Q: What does DFT-r2SCAN give for Ti3CoPt2Ge3 in R32 (remark: doubtful: a missing or small moment may come from starting with too little spin, or none)?
A: The energy of mixing ΔE_mix (reference states: TiPtGe and TiCoGe, both in space group P6̄m2) is -1.912 meV per atom.

Task: estimate the DFT-HSE06 result for K₂S₂O₅ in P2₁/m (-1.5% biaxial strain in the (001) plane).
Answer: lowest zone-centre optic mode frequency (negative when imaginary) 45.32 cm-1